DFT results

Formula  Case  Method  Average P–O bond length over 3 bonds to the defect P [Å]
zircon-type ZrSiO4  La–P defect pair (La_Zr–P_Si), charge state -2, C1 symmetry  HSE06 at r2SCAN's lattice  1.564